Calculated properties

DD-PBE0 on HSE06 geometries gives Ni at the Ga position (NiGa) in wurtzite gallium mononitride (P6₃mc) (charge -1, spin 1, about C1 symmetry, nucleus: Ga with 4 N at 1.90 to 1.96 Å, 3.15 Å from the atom with the most spin) (remark: the isotropic part lacks core polarization) an isotropic ⁶⁹Ga hyperfine coupling a of 14.7 MHz and an axial ⁶⁹Ga hyperfine coupling b (A∥ = a + 2b) of 0.96 MHz.